Calculated properties

| Crystal | Symmetry | Theory | Result |
|---|---|---|---|
| HfTiFeIr | F-43m | DFT (r2SCAN) | d_NN(Hf–Ir) 2.72 Å; d_NN(Ti–Fe) 2.72 Å |
| La2PdPt4Zn3 | #115 | DFT (r2SCAN) | electronic density of states N(E_F) with SO coupling 0.40 per eV per atom |
| MoIr2Zn | #123 | DFT (r2SCAN) | Zn quadrupolar coupling constant C_Q (absolute value) 2.11 MHz; Zn NQR frequency ν_NQR (highest line) 0.634 MHz |
| YTaON2 | #62 | DFT (r2SCAN) | ΔE(VB1–VB2) 0.00 eV |